Compound  Symmetry  Case  Theory  Remark  Result
OH-terminated m-ZrO2(-111) (4.5 bridging OH nm⁻²)  -  Hf atom (in C6H18HfN3; bonded to 3 N, and to 2 O of the surface) of the adsorbed product of the step O-H* + Hf(NMe2)4 → O-Hf(NMe2)3* + HNMe2, adsorbate coverage of 0.75 per nm²  r2SCAN ΔSCF on r2SCAN+rVV10 geometries  not checked against measurements; the product may have lower forms; less sure for a transition metal in a compound  shift of the Hf 4f7/2 core-electron binding energy (CEBE) from that of Hf bonded to 4 N in an isolated Hf(NMe2)4 molecule -0.10 eV; initial-state part of the Hf 4f7/2 shift (relative to Hf bonded to 4 N in gaseous Hf(NMe2)4) 0.81 eV; final-state (screening) part of the Hf 4f7/2 shift (relative to Hf bonded to 4 N in gaseous Hf(NMe2)4) -0.91 eV
gas-phase dissociation nBu⁺ (rearranged) → CH3CH2CH2CH + H⁺  -  parent molecule: butyl radical  ωB97M-V//ωB97X-D3(BJ)  not checked against measurements; a ground state's spin is unsure  dissociation energy at 0 K 11.10 eV
amorphous InGaZnO4 quenched at 270 K/ps  -  Zn atom (bonded to 4 O; 3.37 Å from the defect) at interstitial H (charge +1; as a hydroxyl; nearest metals Zn at 2.4 Å, Zn at 2.6 Å, In at 2.7 Å, Ga at 3.0 Å and In at 3.0 Å)  HSE06 on r2SCAN geometries  such values missed their lab check; a learned potential made the glass; includes a lasting rearrangement of the glass  electric quadrupole interaction constant C_Q(⁶⁷Zn) 25.9 MHz
gaseous OsCp⁺  -  singlet, cation of: (cyclopentadienyl)osmium  ωB97X-D3(BJ)  -  stockholder (Hirshfeld) charge on Os 0.58 e; charge on the Cp moiety from Hirshfeld population analysis 0.41 e
NiSi (nickel monosilicide)  No. 62  random distribution of nickel vacancies, Ni-site fraction 12%, overall site fraction 6.2/100  LDA on PBEsol geometries  a cell changed shape, which a film might not allow  N(EF) 0.28 states/(eV atom)
a-Rh65C35  -  generated by melt quenching  DFT-PBEsol  some light atoms bonded to each other; a learned potential made the glass  density d 9.96 g/cm^3
ZB gallium(III) arsenide  -  zinc in an interstitial position  DD-RSH-CAM  -  closest zinc–arsenic distance, charge state +2 2.51 Å; closest zinc–arsenic distance, charge state +1 2.52 Å; closest zinc–gallium distance, charge state 0 2.55 Å
antipolar orthorhombic (Pbca) HfO2 with La on 6.25% of the cation sites, Gd on 6.25% of the cation sites and compensating vacancies on 3.12% of the O sites  -  stress-free, one quasi-random Hf28La2Gd2O62 cell  DFT-r2SCAN  not checked against measurements  short lattice constant of the pseudocubic cell 5.120 Å; pseudocubic lattice parameter bpc, with apc ≤ bpc ≤ cpc 5.134 Å; longest pseudocubic lattice constant 5.248 Å
gas-phase dissociation ZrF4(NCMe) → ZrF3(NCMe) + F  -  NCMe: acetonitrile  B2GP-PLYP-D3(BJ)//ωB97X-D3(BJ)  not checked against measurements  bond dissociation energy (BDE) at 0 K 6.75 eV
the reaction CHCCHC* → CHCCH* + C* on Ir(111)  -  -  harmonic transition-state theory on r2SCAN+rVV10//rev-vdW-DF2  the same calculation in rev-vdW-DF2 missed its lab check on barriers  log10 k_fwd (s⁻¹) at 200 °C -4.2; log10 k_fwd (s⁻¹) at 300 °C -1.1; log10 k_fwd (s⁻¹) at 400 °C 1.0; log10 of the reverse rate constant in s⁻¹ at 300 °C, per site at unit coverages -1.1
dissociative attachment process e + C2F5CN → F + CF2CF2CN⁻ in the gas phase  -  parent molecule: pentafluoropropionitrile  B2GP-PLYP-D3(BJ)//ωB97X-D3(BJ)  not checked against measurements  thermochemical threshold Eth(0 K) 2.96 eV
loss of one H atom from adsorbed H2O to the Mo(110) surface, leaving OH* and H*, at a CH2CHCH2 precoverage of 2.7 per nm²  -  1.12 nm² of surface per periodic cell  rev-vdW-DF2  this method missed its lab check on clean surfaces' barriers  activation energy (Ea) relative to the adsorbed reactant state 0.33 eV; reverse Ea relative to isolated adsorbed products 1.72 eV; ΔETS relative to the clean surface (gas-phase reference for both) 0.10 eV